Compound; Space group; Functional; Shear modulus [GPa]; Young's modulus [GPa]; Poisson ratio; Density [g/cm³]; Hydrostatic bulk modulus [GPa]; Universal anisotropy index
Ta3Mo13; Amm2; DFT-r2SCAN; 117; 306; 0.30; 11.6; 261; 0.29
CrHfGe; P-62m, no. 189; DFT-r2SCAN; 94.0; 229; 0.22; 10.2; 135; 0.35
GaInTi₄N₂; P-6m2, no. 187; DFT-r2SCAN; 110; 269; 0.22; 6.17; 163; 0.05
La₃SbAsO; P2₁/m, no. 11; r2SCAN+rVV10; 33.9; 84.6; 0.25; 5.84; 55.4; 0.69
Mg30NiCoO32; P4/mmm; r2SCAN+U; 132; 314; 0.19; 3.79; 169; 0.14
Y2W2C3; C2/m; DFT-r2SCAN; 117; 288; 0.23; 9.34; 173; 0.37
Ga₃CuCa₄; Pmm2, no. 25; DFT-r2SCAN; 21.6; 54.5; 0.26; 3.51; 36.0; 1.5
La₆SbAs₃S₂; C2/m, no. 12; r2SCAN+rVV10; 42.2; 106; 0.26; 5.94; 72.4; 1.2
Bi₂SrSe₄; R-3m, no. 166; r2SCAN+rVV10; 21.6; 54.0; 0.25; 6.60; 34.2; 1.3
Al₃Co₄Ta; I4/mmm, no. 139; DFT-r2SCAN; 119; 297; 0.25; 8.47; 198; 0.18
InMn₄Hf; F-43m, no. 216; DFT-r2SCAN; 66.1; 147; 0.11; 8.84; 62.9; 0.16
InPd₆Mn; I4mm, no. 107; DFT-r2SCAN; 47.8; 130; 0.36; 10.9; 161; 1.9
SnAu₆Ag; P-6m2, no. 187; DFT-r2SCAN; 18.6; 53.2; 0.43; 16.1; 127; 0.28
NiGdGe₂; Cmcm, no. 63; DFT-r2SCAN; 49.4; 129; 0.30; 8.41; 107; 0.31
ordered Sn₀.₅Ge₀.₅Se; P2₁/m, no. 11; r2SCAN+rVV10; 19.5; 47.9; 0.23; 5.69; 27.0; 1.8
CrZrB₄; Cmmm, no. 65; DFT-r2SCAN; 224; 517; 0.15; 5.70; 246; 0.07